When ScNiGa2 on SiGe(001) is calculated with DFT-r2SCAN, the interfacial energy σ is 0.90 J/m2.

When the interface between Hf5Si3 and Si (100), with segregated Sn is calculated with DFT-r2SCAN, the interfacial energy σ is 0.94 J/m2.

We ran DFT-r2SCAN on MgRh on c-BN(001) and found that its interfacial energy σ is 4.15 J/m2.

When the interface between NiB and BP (001) is calculated with DFT-r2SCAN, the interfacial energy σ is 1.23 J/m2.

We ran DFT-r2SCAN on the interface between RhSi and diamond (111) and found that its interfacial energy σ is 3.26 J/m2.

When the interface between Pd2Si and CdSe (10-10) is calculated with DFT-r2SCAN, the interfacial energy σ is 1.00 J/m2.

When the interface between Nb5Sb4 and Si (111) is calculated with DFT-r2SCAN, the interfacial energy σ is 0.61 J/m2.

When CaSi on Si(001), with segregated H is calculated with DFT-r2SCAN, the interfacial energy σ is 0.45 J/m2.